Computed values

[r²SCAN] Bi6Co5Zr6 in #115: magnetic moment = 0.00 Bohr magnetons per atom
[r²SCAN] Na3Y4AgSe6S2 in R-3m: shear modulus = 27 GPa, modulus of elasticity = 67 GPa
[r2SCAN+rVV10] GePtSr2 in #38: magnetic moment = 0.00 Bohr magnetons per atom
[r²SCAN] Zr2NbC3 in Immm: volume = 12.4 A^3/atom